Simulation summary

Task: estimate the MACE-MPA-0 (machine-learned potential) result for the (11-20) surface of BaCu2Si (P63/mmc) (10.3 Å film).
Answer: specific surface energy 0.80 J m-2